## Tl2MoO4 (space group C2)
r²SCAN results
energy separation between the two highest valence bands: 0.39 eV

## C13H8Br2ClN3O2 (space group P-1)
r2SCAN+rVV10 results
energy separation between the two highest valence bands: 0.01 eV

## calcium titanium fluoride (CaTi2F10) (space group C2, #5)
r²SCAN results
energy separation between the two highest valence bands: 0.02 eV

## Cs2SiSe4 (space group C2/m, #12)
r2SCAN+rVV10 results
energy separation between the two highest valence bands: 0.05 eV